First-principles data

NH₂* on N(CH₃)₂-precovered Mo(321), 3.6 N(CH₃)₂ nm⁻², slab cell with a surface area of 1.11 nm² by rev-vdW-DF2 → shortest N-Mo distance (adsorbate N, surface Mo) 2.11 Å, N–H bond length in the adsorbate 1.03 Å